{"formula": "a single Ru adatom on Ag(111)", "xc": "transition-state theory on RPBE with r²SCAN+rVV10's prefactor", "remark": "the same calculation in r2SCAN+rVV10 missed its lab check on barriers; only a scale, as the barrier is under 3 kT", "rate per path of hopping in the easiest direction (25 °C) [s⁻¹]": 8.5e+11, "rate per path of hopping in the easiest direction (100 °C) [s⁻¹]": 9.8e+11, "rate per path of hopping in the easiest direction (250 °C) [s⁻¹]": 1.1e+12, "rate per path of hopping in the easiest direction (400 °C) [s⁻¹]": 1.2e+12}
{"formula": "zinc-blende ZnSe", "case": "tin substitutional on selenium (SnSe)", "xc": "hybrid DFT (HSE06)", "distance from the Sn atom to its nearest neighbour, Zn (charge 0) [Å]": 2.53, "displacement of the Sn atom from the lattice site (charge 0) [Å]": 0.06, "distance from the Sn atom to its nearest neighbour, Zn (charge -1) [Å]": 2.47, "displacement of the Sn atom from the lattice site (charge -1) [Å]": 0.06, "distance from the Sn atom to its nearest neighbour, Zn (charge -2) [Å]": 2.45, "displacement of the Sn atom from the lattice site (charge -2) [Å]": 0.05}
{"formula": "(101) surface of α-cristobalite SiO2 with a single-silanol density of 4.9 nm⁻²", "case": "etch step (*O)GeF3 + HF(g) → *OH + GeF4(g) (HF breaking the last Ge-O back bond; once the site has reacted with 2 HF; Ge in place of the reacting Si atom; the site also has a dative bond to *OH), 1.63 nm² cell", "xc": "r²SCAN+rVV10", "remark": "the reference surface relaxed to a lower form", "length of the new O-H bond in the product [Å]": 0.97}
{"formula": "uncharged aqueous species [Ca(C2O4)(H2O)6]", "case": "dodecahedral, singlet, ligand bound by 2 carboxyl O; ligand, in any protonation state: oxalate", "xc": "ωB97M-V/SMD//B3LYP-D4 with no outer waters", "lowest Wiberg bond order from Ca to the ligand's carboxyl O": 0.06, "highest Wiberg bond order from Ca to the ligand's carboxyl O": 0.07, "lowest Wiberg bond order from Ca to water": 0.04, "highest Wiberg bond order from Ca to water": 0.06}
{"formula": "substitutional Ga at a site 4.6 Å below the W(100) surface", "xc": "r²SCAN+rVV10 on rescaled rev-vdW-DF2 geometries", "remark": "the same calculation in rev-vdW-DF2 missed its lab check on pure metals", "substitution energy (Ga taken from gaseous GaH3 minus 3/2 H2, W returned to solid W) [eV]": -0.49}
{"formula": "amorphous InGaZnO_x (In/Ga/Zn molar ratio 5/1/3)", "case": "In atom (bonded to 6 O; 2.52 Å from the defect) at interstitial H (charge +1; as a hydroxyl; nearest metals Zn at 2.2 Å, Ga at 2.4 Å, In at 2.5 Å, In at 2.8 Å and In at 2.9 Å)", "xc": "LAK on r²SCAN geometries", "remark": "such values missed their lab check, which had only other elements; a learned potential made the glass", "quadrupole coupling C_Q of ¹¹⁵In [MHz]": -139}
{"formula": "bare monoclinic HfO2(-111)", "case": "surface Hf atom (bonded to 5 O, and to Cl of the adsorbate; 0.9 Å below the adsorbate-free surface's top heavy atom; one of 2 alike) beside the adsorbed product of the step HfCl3* → HfCl2* + Cl* (earlier: HfCl4 dissociates at its bond to Cl), coverage 0.76 per nm²", "xc": "r²SCAN+rVV10", "remark": "the product may have lower forms", "shortest bond length Hf-O [Å]": 2.04, "longest bond length Hf-O [Å]": 2.25, "bond length Hf-Cl (to the adsorbate) [Å]": 2.38}
{"formula": "gas-phase reaction InH2(hmds) → InH + SiMe3(NHSiMe3)", "case": "hmds: bis(trimethylsilyl)amido", "xc": "CCSD(T)//PBE0-D3(BJ)", "remark": "not checked against measurements", "reaction enthalpy at 298 K [kJ/mol]": 28.1}
{"formula": "amorphous oxide of Ga and Zn in the atomic ratio 1:1", "case": "O atom (bonded to 1 Ga and 3 Zn at 1.87 to 2.08 Å), defect-free, quenched sample 1", "xc": "LAK on r²SCAN geometries", "remark": "such values missed their lab check; a learned potential made the glass", "quadrupole coupling C_Q of ¹⁷O [MHz]": 2.94}
{"formula": "clean (0001) surface of ruthenium", "case": "tetrakis(dimethylamido)zirconium adsorbed, 1.01 nm² cell", "xc": "r²SCAN+rVV10", "remark": "crowded by its periodic images", "molecular adsorption energy (negative if bound) [eV]": -4.11}
{"formula": "a free-standing (101) film of 6 cation layers cut from tetragonal (P42/nmc) HfO2", "case": "indexed on a 3.6 × 3.6 × 5.2 Å cell, bare, doped with 1 La for Hf and 1 interstitial H per 45 Å² cell, dopants in the second cation layer", "xc": "LDA on r²SCAN+rVV10 geometries", "remark": "not checked against measurements; the doped film is only metastable", "solution energy (taking up hexagonal La2O3 and H2O and giving off monoclinic HfO2) [eV per La]": -0.561, "change on doping in the vacuum-level step (face near the dopants minus far face) [eV]": 0.08}
{"formula": "transition state in the aqueous oxidation of the Si-Si bond of Si(SiH3)3-SiH3 (a cluster model of silicon) by peracetic acid", "case": "3 further explicit waters, etchant at 1 mol/L, one-step oxidation; at this point: 2 Si-O bonds form, Si-Si breaks, O-O breaks and 3 H transfers", "xc": "B3LYP-D4/C-PCM", "Si-Si distance (bond to the leaving group) [Å]": 2.442, "magnitude of the imaginary frequency [cm-1]": 485, "Si-O distance (forming bond) [Å]": 2.625, "angle between the forming bond and the bond to the leaving group [degrees]": 43}
{"formula": "dissociation of adsorbed SiBrI into SiBr* and I* on Si-terminated t-MoSi2(112) (tetragonal)", "xc": "harmonic transition-state theory on optB88-vdW//rev-vdW-DF2", "remark": "the same calculation in rev-vdW-DF2 missed its lab check on barriers", "log10 of the forward rate constant in s⁻¹ (200 °C)": 11.5, "log10 of the forward rate constant in s⁻¹ (300 °C)": 11.6, "log10 of the forward rate constant in s⁻¹ (400 °C)": 11.7}
{"formula": "Si(001)-(2×1):H surface with SB steps of the rebonded type, bare only at the reaction site", "case": "reaction Si2H6(g) → SiH3* + SiH3* (dissociative adsorption) at the two atoms of the upper terrace's last dimer (bare Si and bare Si), 4.73 nm² cell", "xc": "HSE06-D3(BJ)//r²SCAN+rVV10 with a CCSD(T) cluster correction", "remark": "r2SCAN+rVV10 missed its lab check on barriers", "activation barrier (from the adsorbed state) [eV]": 0.66, "transition-state energy (relative to the separated reactants) [eV]": 0.42, "reverse barrier [eV]": 2.95, "overall barrier (largest rise from any state to a later one) [eV]": 0.66}
{"formula": "V_O+2H complex in a-In2O3", "xc": "hybrid DFT (HSE06)", "remark": "a learned potential made the glass; not checked against measurements; the RPA puts such levels lower in energy", "standard deviation over sites of the transition level (+2/0) [eV]": 0.24, "standard deviation over sites of the transition level (+2/0, after any downhill hop at each charge) [eV]": 0.20}
{"formula": "the reaction CH2OH* → HCHO* + H* on Ni-terminated δ-Ni2Si(100) (axes b < a < c)", "xc": "r²SCAN+rVV10//rev-vdW-DF2", "remark": "not checked against measurements", "reaction energy (each species adsorbed separately) [eV]": -0.07}